First-principles data

PET-OMAD-S+D3(BJ) (machine-learned potential) predicts that a sheet of ordered GaTe₀.₅Se₀.₅ (P-3m1) (layer count 3) has a cleavage energy Ecl of 0.50 J m-2.
SevenNet-l3i5 (machine-learned potential) gives the (001) surface of gamma-stannous fluoride (8.2 Å thick film) a γ_surf of 0.05 J m-2.
GGA-PBEsol gives the (11-20) surface of SnSi₂Ge₃ (P3m1) (H-capped slab of thickness 6.1 Å) an E_vac − E_CBM of 3.28 eV.
r²SCAN gives HfTaC₂ (R-3m) (remark: doubtful: it includes the strain energy of another functional's geometry) a ΔEf of -0.98 eV per atom.